First-principles data

an As vacancy with added 2 F near the interface of Al2O3 on As-terminated In0.5Ga0.5As(001), 1.1 Å into the In0.5Ga0.5As from interface 1, the upper As-terminated (001) face of In0.5Ga0.5As against Al2O3 | r2SCAN (remark: one site in one model; shallow levels aren't counted) | stable charge state across the In$_{0.5}$Ga$_{0.5}$As band gap: 1 e